rhombohedral Fe5Co2 (10-11) surface (R-3m), 10.1 Å thick | EAM (force field) | surface formation energy 2.02 J/m²
Mg4Au3Ga (P4/mmm), (110) surface, 9.3 Å film | r2SCAN+SOC (remark: doubtful: it includes the strain energy of another functional's geometry) | surface formation energy 0.85 J/m²
trigonal La3Sb2S (10-10) surface (P-3m1), 11.5 Å thick | PET-OMat-S (machine-learned potential) | surface formation energy 1.06 J/m²
FrTl2Cl3 (I4/mmm), (100) surface, 9.4 Å film | r²SCAN | surface formation energy 0.14 J/m²